DFT results

Compound, Symmetry, Theory, Remark, Result
Mo6MnSe8, R-3, optB88-vdW, doubtful, density of states N(E) averaged over approximately EF ± 0.4 eV 0.454 states/eV per atom; DOS spin polarization near EF 13.27 %
Zr2Si4C3Ge3, P3m1, DFT-LDA, -, density of states N(E) averaged over approximately EF ± 0.4 eV 0.309 states/eV per atom